We ran DD-PBE0 on HSE06 geometries on a niobium-on-gallium substitution (NbGa) in wurtzite gallium mononitride (charge 0, spin 1, about C3v symmetry, nucleus: Nb with 4 N at 2.06 to 2.16 Å, part of the defect and with the most spin) (remark: transition-metal guests' couplings missed their lab check; much of the isotropic part may be the PAW potential's error; the PAW potential put a test molecule's isotropic part far off; the orbital term is left out, and may be large) and found that its isotropic ⁹³Nb hyperfine coupling a is -168 MHz. We ran hybrid DFT (HSE06) on the niobium–fluorine complex (Nb$_{\mathrm{Zr}}$–F$_{\mathrm{i}}$) in monoclinic zirconium oxide (P2$_{1}$/c) (charge +1, spin 1/2, about C1 symmetry, nucleus: Nb with 7 O at 1.91 to 2.33 Å, part of the defect, 3.91 Å from the atom with the most spin) (remark: transition-metal guests' couplings missed their lab check; a lower, rearranged state exists) and found that its isotropic ⁹³Nb hyperfine coupling a is 0.85 MHz and its axial ⁹³Nb hyperfine coupling b (A∥ = a + 2b) is 0.33 MHz.